TiMoCo10 (R-3) was studied in r²SCAN (remark: doubtful), where its net magnetization equals 1.09 μ_B/atom. Sc4NiPd2Zn (R-3m) was studied in MACE-MPA-0 (machine-learned potential), where its formation enthalpy equals -0.66 eV per atom. Within rev-vdW-DF2, V2CrMn (Fm-3m) is found to have a formation enthalpy of -0.21 eV per atom. Hf2ZrPbO8 (P-42m) was studied in HSE, where its optical absorption threshold at 10 per micron equals 4.166 eV, its reflectivity at 589 nm equals 14.96 %, its n(589 nm) equals 2.261, its k at 589 nm equals 0.000, its n(193 nm) equals 2.588 and its k at 193 nm equals 0.268.